DFT results

formula & system & functional & remark & conductivity effective mass along a for the undoped host with rigid bands filled to the same electron concentration [m0] & rigid-band optical effective mass of the undoped host along the b axis at the same electron density [m0] & c-axis electron conductivity mass of the pristine host under equivalent rigid-band n-type doping [m0] \\
\hline
MgZnO$_{2}$ (Pmc21) with 6.25% of the Zn sites occupied by Si (1.3×10²¹ cm⁻³) & ordered alloy, periodic array of neutral dopants, at the undoped r2SCAN lattice, no spin-orbit coupling & HSE06 on r2SCAN geometries & this method missed its lab check & 0.567 & 0.584 & 0.574 \\
MgZnO$_{2}$ (Pmc21) with 12.5% of the Mg sites occupied by Al (2.6×10²¹ cm⁻³) & ordered alloy, periodic array of neutral dopants, at the undoped r2SCAN lattice, no spin-orbit coupling & TASK on r2SCAN geometries & the same calculation in HSE06 missed its lab check & 0.585 & 0.621 & 0.593 \\